rev-vdW-DF2 run on W2SeTe3 (Pm), +2.25% biaxial strain in the (001) plane finished: DOS near EF (about ±0.2 eV) = 0.253 states/eV per atom, strain energy = 11.99 meV/atom, mean biaxial stress (tension positive) = 3.208 GPa
r2SCAN meta-GGA run on As2Se3, sheet, +1.2% biaxial strain in its plane finished: valence band maximum below the vacuum level = 5.32 eV